First-principles data

| compound | case | theory | remark | core-level O 1s binding energy (from the vacuum level of the adsorbate-free surface, calibrated to one measured line) [eV] | core-level O 1s binding-energy shift (relative to the substrate's own line) [eV] |
|---|---|---|---|---|---|
| silanol-terminated SiO2 (α-cristobalite, (101) face) with 4.9 single ≡Si–OH sites per nm² | O atom (in a molecule with no bond to the surface; bonded to C and Sb; accepting an H bond from O; one of 3 alike) of intact adsorbed Sb(OEt)3, adsorbed at an areal density of 0.61/nm² | HSE06 ΔSCF on r²SCAN+rVV10 geometries | its lab check passed, but had no case like this; less sure, as electrons probably drifted into a level that the hole pulls down | 537.06 | -0.89 |